Simulation summary

Sc₅Sb₄Se in Immm, no. 71
functional: r2SCAN
crystal density: 5.37 g/cm^3
energy relative to the most stable decomposition products: 10 meV/atom
crystal binding energy relative to isolated atoms: 4.54 eV per atom
D(E_F): 0.26 per eV per atom

AgCdInS₃ in I4̄2d, no. 122
functional: r²SCAN+rVV10
crystal density: 4.87 g/cm^3
energy relative to the most stable decomposition products: 8 meV/atom
crystal binding energy relative to isolated atoms: 3.36 eV per atom

UV₂O₆ in P1̄, no. 2
functional: r²SCAN+U
crystal density: 6.98 g/cm^3
energy relative to the most stable decomposition products: 8 meV/atom

Sc₂Zr₃N₄ in P3̄m1, no. 164
functional: revTPSS
crystal density: 5.92 g/cm^3
D(E_F): 0.35 per eV per atom

CaPd₃Ga₂ in P6/mmm, no. 191
functional: r2SCAN
crystal density: 7.76 g/cm^3
energy relative to the most stable decomposition products: 11 meV/atom
crystal binding energy relative to isolated atoms: 4.15 eV per atom
D(E_F): 0.21 per eV per atom

Mg₂CdS₃ in Cmc2₁, no. 36
functional: r²SCAN+rVV10
crystal density: 3.05 g/cm^3
energy relative to the most stable decomposition products: 33 meV/atom
crystal binding energy relative to isolated atoms: 3.73 eV per atom

Ca₃TiO₅ in I4/mcm, no. 140
functional: r²SCAN+rVV10
crystal density: 3.55 g/cm^3
energy relative to the most stable decomposition products: 153 meV/atom
crystal binding energy relative to isolated atoms: 6.12 eV per atom

Ta8Pd40Au16Si in Pmmm, no spin
functional: r2SCAN
crystal density: 14.30 g/cm^3
crystal binding energy relative to isolated atoms: 4.71 eV per atom
D(E_F): 0.431 per eV per atom

Rb₂Ga₂Se₃ in C2/m, no. 12
functional: r²SCAN+rVV10
crystal density: 4.41 g/cm^3
energy relative to the most stable decomposition products: 11 meV/atom
crystal binding energy relative to isolated atoms: 3.33 eV per atom

Ba₂MgSn₆ in P3̄m1, no. 164
functional: r2SCAN
crystal density: 6.13 g/cm^3
energy relative to the most stable decomposition products: 35 meV/atom
crystal binding energy relative to isolated atoms: 3.29 eV per atom
D(E_F): 0.40 per eV per atom

Sc₁₇B₃₆Te in R3̄m, no. 166
functional: r2SCAN
crystal density: 3.89 g/cm^3
energy relative to the most stable decomposition products: 79 meV/atom
crystal binding energy relative to isolated atoms: 6.22 eV per atom
D(E_F): 0.23 per eV per atom

CaCe₂PN₅ in I4/mcm, no. 140
functional: r2SCAN
crystal density: 5.98 g/cm^3
energy relative to the most stable decomposition products: 25 meV/atom
crystal binding energy relative to isolated atoms: 5.56 eV per atom